First-principles data

1. GdAuSb₂ (space group P4/nmm, #129): DFT-PBEsol energy of formation -0.73 eV per atom
2. Cu₄S₂SeTe (space group R3m, #160): PET-OMAD-S (machine-learned potential) energy of formation -0.13 eV per atom
3. Fe₂CoPd (space group P2/m, #10): PET-OMat-S (machine-learned potential) energy of formation 0.06 eV per atom
4. Ag₃Cu₃Sn₂ (space group Pmm2, #25): PET-OMat-S (machine-learned potential) energy of formation 0.05 eV per atom